a bilayer of GaSe-type In2SSe (Se-In-In-S from the bottom) on GaSe-type In2SSe (S-In-In-Se from the bottom) with its upper layer shifted 5/12 of the cell's long diagonal from AbbA AccA stacking, sites lettered from the bottom, anions in capitals, AbbA BaaB is at 1/3 | r2SCAN+rVV10 (remark: not checked against measurements) | energy relative to AbbA BaaB stacking: 9.29 meV per unit cell | interlayer spacing between the facing atomic planes: 3.239 Å